Calculations on the gas-phase ReCl$_{5}$···SiH(CH$_{3}$)$_{3}$ adduct formed prior to ligand exchange to ReHCl$_{4}$ and SiCl(CH$_{3}$)$_{3}$ (spin multiplicity 3) with ωB97X-V yield a distance between the Re and Cl atoms whose bond is broken in the reaction of 2.27 Å, a Re-Cl Mayer bond order (bond broken by the reaction) of 1.09, a distance between the Si and H atoms whose bond is broken in the reaction of 1.55 Å, a Si-H Mayer bond order (bond broken by the reaction) of 0.52, a Re–H distance (bond formed in the reaction) of 1.86 Å and a Mayer bond index of the Re-H bond that the reaction creates of 0.33.